AuC12, sheet by rev-vdW-DF2 -> density of states within about 0.2 eV of the Fermi level 0.102 states/eV per atom
WSiC2 (Cm), uniaxial [100] strain of -0.5% by PET-OMAD-S (machine-learned potential) -> energy relative to the unstrained cell 0.240 meV/atom, uniaxial stress, positive in tension -1.302 GPa
ordered Sn0.2Si0.8C (I-4m2), -1.5% (100) biaxial strain by LDA (remark: doubtful) -> electron effective mass 0.37 electron masses
TiSi3C4 (P-4m2) by MS2 (remark: doubtful: it includes the strain energy of another functional's geometry) -> formation energy -0.13 eV per atom
yttrium orthoaluminate (YAlO3) (I4/mcm) by GGA-PBE -> density 5.284 g/cm³, mean distance to the nearest neighbour 1.979 Å, lattice constant a 5.250 Å, lattice constant c 7.474 Å, shortest distance from Al to another atom 1.869 Å; vs experiment: YAlO3 (orthorhombic, Pnma): density = 5.35 g/cm³ (single crystal, undoped)
Sb2SSeTe (R3m), -0.75% (0001) biaxial strain by PBE+D3 -> volume 27.9 Å³ per atom
phosphorus pentaselenide (P2Se5) (Fdd2) by HSE03 -> calculated band gap 1.04 eV
WPtSe4 (P2/m), under 0.5 GPa by optB88-vdW -> volume 22.5 Å³ per atom
RuNi3Si8 (P4/mmm) by TPSS (remark: doubtful: it includes the strain energy of another functional's geometry) -> formation energy -0.35 eV per atom
InGaScAlSe6 (R3) by GGA-PBEsol -> density 5.336 g/cm³, mean distance to the nearest neighbour 2.575 Å, lattice constant a 6.617 Å, lattice constant c 17.98 Å, mean distance from the Se site to its 4 nearest neighbours 2.653 Å
ε-Ag3Sn (Pmmn), +4.5% biaxial strain in the (010) plane by GGA-PBE (remark: doubtful) -> energy relative to the unstrained cell 28.76 meV/atom
CHfSiO6 (P1), +1% biaxial strain in the (100) plane by HSE06@PBE -> calculated smallest direct gap 6.726 eV